First-principles data

| Compound | Case | Functional | Remark | Result |
|---|---|---|---|---|
| the reaction HCOOH* → COOH* + H* on Ru(10-15) precovered with 1.8 acac per nm² | 1.69 nm² cell, acac: acetylacetonate | harmonic transition-state theory on optB88-vdW//rev-vdW-DF2 | the same calculation in rev-vdW-DF2 missed its lab check on clean surfaces' barriers; the saddle is mainly another motion than the bond's breaking | log10(k_1/s⁻¹), forward step, T = 200 °C 11.4; log10(k_1/s⁻¹), forward step, T = 300 °C 11.8; log10(k_1/s⁻¹), forward step, T = 400 °C 12.0; log10 of the backward rate constant in site⁻¹ s⁻¹ at 300 °C and unit coverages 4.9 |
| H scission step AlH3(N(CH3)3)* → AlH2(N(CH3)3)* + H* on the Al termination of NiAl(100) | - | harmonic transition-state theory on r2SCAN+rVV10//rev-vdW-DF2 | the same calculation in rev-vdW-DF2 missed its lab check on barriers | log10(k_1/s⁻¹), forward step, T = 200 °C 7.5; log10(k_1/s⁻¹), forward step, T = 300 °C 8.5; log10(k_1/s⁻¹), forward step, T = 400 °C 9.3; log10 of the backward rate constant in site⁻¹ s⁻¹ at 300 °C and unit coverages 8.9; log10 of the reactive uptake coefficient per gas-surface collision at T = 300 °C 0.0 |
| elementary step Si3H8(ads) → SiH3SiH2SiH2(ads) + H(ads) on CsCl-structured RuSi(110) terminated by both Ru and Si, at a trimethylenemethane precoverage of 2.1 nm⁻² | 0.97 nm² cell, tmm: trimethylenemethane | harmonic transition-state theory on optB88-vdW//rev-vdW-DF2 | the same calculation in rev-vdW-DF2 missed its lab check on clean surfaces' barriers; an adsorbate has partly split; it may split as it lands | log10(k_1/s⁻¹), forward step, T = 200 °C 0.1; log10(k_1/s⁻¹), forward step, T = 300 °C 2.3; log10(k_1/s⁻¹), forward step, T = 400 °C 3.8 |
| the reaction AlH2(iPr-amd)* → AlH2* + iPr-amd* on Al/Cu-terminated θ-CuAl2(101) | iPr-amd: N,N'-diisopropylacetamidinate | harmonic transition-state theory on r2SCAN+rVV10//rev-vdW-DF2 | the same calculation in rev-vdW-DF2 missed its lab check on barriers | log10(k_1/s⁻¹), forward step, T = 200 °C -0.4; log10(k_1/s⁻¹), forward step, T = 300 °C 1.8; log10(k_1/s⁻¹), forward step, T = 400 °C 3.4; log10 of the backward rate constant in site⁻¹ s⁻¹ at 300 °C and unit coverages 4.4; log10 of the reactive uptake coefficient per gas-surface collision at T = 300 °C -1.8 |
| reaction Mo(N(CH3)2)4* → Mo(N(CH3)2)3* + N(CH3)2* on Si-terminated tetragonal MoSi2(112) precovered with 1.2 N(CH3)2 per nm² | 1.65 nm² surface supercell | harmonic transition-state theory on RPBE//rev-vdW-DF2 | the saddle has no imaginary mode on a rigid slab; the barrier may be too low, as DFT didn't follow the whole path | log10(k_1/s⁻¹), forward step, T = 200 °C 12.8; log10(k_1/s⁻¹), forward step, T = 300 °C 12.8; log10(k_1/s⁻¹), forward step, T = 400 °C 12.8; log10 of the backward rate constant in site⁻¹ s⁻¹ at 300 °C and unit coverages -12.3; log10 of the reactive sticking probability at 300 °C, assuming no blocking by the layer -10.1 |
| surface dissociation step SiI2OCH(CH3)2* + * → SiIOCH(CH3)2* + I* on Si/Ti-terminated Ti5Si3(0001) | - | harmonic transition-state theory on optB88-vdW//rev-vdW-DF2 | the same calculation in rev-vdW-DF2 missed its lab check on barriers; the program warned about an electronic state; the barrier may be far too high, as the path may not begin at the reactant's lowest pose | log10(k_1/s⁻¹), forward step, T = 200 °C 5.9; log10(k_1/s⁻¹), forward step, T = 300 °C 7.0; log10(k_1/s⁻¹), forward step, T = 400 °C 7.8; log10 of the backward rate constant in site⁻¹ s⁻¹ at 300 °C and unit coverages -5.0 |
| *SiH2(CH3)2 → *SiH(CH3)2 + *H over Ni(111) | - | harmonic transition-state theory on optB88-vdW//rev-vdW-DF2 | the same calculation in rev-vdW-DF2 missed its lab check on barriers; it probably has a faster way to split; no saddle was found on the path | log10(k_1/s⁻¹), forward step, T = 200 °C 13.0; log10(k_1/s⁻¹), forward step, T = 300 °C 13.1; log10(k_1/s⁻¹), forward step, T = 400 °C 13.1; log10 of the backward rate constant in site⁻¹ s⁻¹ at 300 °C and unit coverages 0.5; log10 of the reactive uptake coefficient per gas-surface collision at T = 300 °C 0.0 |
| the reaction Ta(CH3O)5* + H* → Ta(CH3O)4* + CH3OH* on N-terminated ε-TaN(10-11) | - | harmonic transition-state theory on optB88-vdW//rev-vdW-DF2 | the same calculation in rev-vdW-DF2 missed its lab check on barriers; the saddle is only one stage's, and another may be higher; DFT didn't follow the whole path | log10(k_f/s⁻¹) at 200 °C, per site at unit coverages -10.4; log10(k_f/s⁻¹) at 300 °C, per site at unit coverages -6.1; log10(k_f/s⁻¹) at 400 °C, per site at unit coverages -3.1; log10 of the backward rate constant in site⁻¹ s⁻¹ at 300 °C and unit coverages -1.3 |
| SiH3SiH* fragmentation step giving SiH3* + SiH* on a CoSi2(110) slab with an Co/Si mixed termination | - | harmonic transition-state theory on rev-vdW-DF2 | this method missed its lab check on barriers; the barrier may be far too high, as the path may not begin at the reactant's lowest pose | log10(k_1/s⁻¹), forward step, T = 200 °C 2.8; log10(k_1/s⁻¹), forward step, T = 300 °C 4.7; log10(k_1/s⁻¹), forward step, T = 400 °C 6.1; log10 of the backward rate constant in site⁻¹ s⁻¹ at 300 °C and unit coverages 3.1 |
| *CH2CHCHCH → *CH2CHCCH + *H over Ir(100) | - | harmonic transition-state theory on rev-vdW-DF2 | this method missed its lab check on barriers | log10(k_1/s⁻¹), forward step, T = 200 °C 10.6; log10(k_1/s⁻¹), forward step, T = 300 °C 11.0; log10(k_1/s⁻¹), forward step, T = 400 °C 11.3; log10 of the backward rate constant in site⁻¹ s⁻¹ at 300 °C and unit coverages 6.6 |
| CH3CH2OH* dissociation to CH3CHOH* + H* on PF3/Mo(110) with 3.6 PF3 species/nm² | 1.12 nm² surface supercell | harmonic transition-state theory on rev-vdW-DF2 | this method missed its lab check on clean surfaces' barriers | log10(k_1/s⁻¹), forward step, T = 200 °C 6.3; log10(k_1/s⁻¹), forward step, T = 300 °C 7.4; log10(k_1/s⁻¹), forward step, T = 400 °C 8.2; log10 of the backward rate constant in site⁻¹ s⁻¹ at 300 °C and unit coverages 3.6 |
| IrCl3(ads) → IrCl2(ads) + Cl(ads) on Si-terminated IrSi(011), axes b < a < c, at an H precoverage of 12.7 nm⁻² | 1.57 nm² surface supercell | harmonic transition-state theory on rev-vdW-DF2 | this method missed its lab check on clean surfaces' barriers; it may split as it lands; the barrier may be too high, as the path starts above the reactants' lowest state; no saddle, and the path may rise further; may be too fast, as any rise to the separated fragments isn't counted | log10(k_1/s⁻¹), forward step, T = 200 °C 3.0; log10(k_1/s⁻¹), forward step, T = 300 °C 4.8; log10(k_1/s⁻¹), forward step, T = 400 °C 6.1 |